Calculated properties

PBE0-D3(BJ) predicts that the gas-phase reaction Sc(SiMe3)3 → Sc(SiMe3)2 + SiMe3 has a Sc-Si distance to the leaving ligand in the reactant of 2.727 Å, a total Wiberg-Mayer bond order to the leaving ligand of 0.81, a relaxed force constant of the bond that breaks of 90 N/m, a Bader charge on the leaving ligand in the reactant of -0.50 e and an electronic dissociation energy to unrelaxed fragments of 218 kJ/mol.